Ba3Pb2Nb4O15 (P3m1) was studied in SevenNet-0+D3(BJ) (machine-learned potential), where its formation energy from the elements equals -2.6 eV atom⁻¹.
Within r²SCAN, Ti4AuC2As (P-6m2) (+4.5% uniaxial deformation along [11-20], cell otherwise fixed) is found to have an average distance from each atom to its closest neighbor of 2.291 Å, a shortest C–neighbor distance in the first coordination shell of 2.134 Å and a longest C bond length in the first coordination shell of 2.203 Å.
Mo2As2P (Imm2) (ordering with Imm2 symmetry, 30% of pairs unlike) was studied in GGA-PBEsol, where its V/N equals 17 Å^3/atom.
KTlBa2Br6 (R3) was studied in sX-LDA, where its lowest photon energy hν with α ≥ 10 μm⁻¹ equals 4.951 eV, its R(589 nm) equals 8.097 %, its optical constant n at 589 nm equals 1.795, its extinction coefficient k at 589 nm equals 0.000, its optical constant n at 193 nm equals 1.997 and its extinction coefficient k at 193 nm equals 1.069.
Within SevenNet-0 (machine-learned potential), Hf9Cd3CN2 (P-3m1) (remark: without LO-TO splitting) is found to have a top zone-centre optical mode of 569 cm-1.
Within r²SCAN, rock-salt GaN (Fm-3m) (+1.5% biaxial strain in the (110) plane) is found to have an energy relative to the unstrained structure of 7.318 meV atom⁻¹ and an average in-plane stress (tensile positive) of 8.148 GPa.
CdAl2C (P63/mmc) was studied in GGA-PBEsol (remark: without LO-TO splitting), where its top zone-centre optical mode equals 597 cm-1.
Within HSE, monoclinic Cu2SiS3 (Cc) (+5.4% shear strain between [100] and [010]) is found to have an electron effective mass m* of 0.27 mₑ.